Crystal	Space group	Case	Functional	Result
Y2LaInO	P4/mmm	lattice fixed to that of Y2ScInO	DFT (r2SCAN)	nearest-neighbor distance averaged over all atoms 2.499 Å; average nearest-neighbor distance at the 2-coordinate La site 2.211 Å
In6As5Sb	P3m1	-	DFT (r2SCAN)	nearest-neighbor distance averaged over all atoms 2.663 Å; lattice constant a 4.362 Å; unit-cell edge length c 21.57 Å; average nearest-neighbor distance at the 4-coordinate In site 2.681 Å